First-principles data

| crystal | space group | system | method | result |
|---|---|---|---|---|
| AlN$_{6}$Sc$_{5}$ | C2/m, No. 12 | +1% uniaxial deformation along [100], cell otherwise fixed | PBE | E(ε) − E(0) 1.303 meV per atom; longitudinal stress in uniaxial tension (+) or compression (−) 3.879 GPa |
| Hg$_{3}$SSe$_{2}$TeZn | Pm, No. 6 | +1% (001) biaxial strain | Stillinger-Weber (force field) | E(ε) − E(0) 1.574 meV per atom; direction-averaged in-plane stress σ$_{ip}$ (positive for tension) 0.903 GPa |
| MgZnO2 | R-3m | +2% biaxial strain in the (0001) plane | rigid-ion Morse (force field) | E(ε) − E(0) 8.127 meV per atom; direction-averaged in-plane stress σ$_{ip}$ (positive for tension) 6.779 GPa |
| Ba$_{4}$O$_{10}$PtTi$_{2}$ | Cmce, No. 64 | uniaxially strained by +2% along [010] | PBEsol | E(ε) − E(0) 2.065 meV per atom; longitudinal stress in uniaxial tension (+) or compression (−) 2.229 GPa |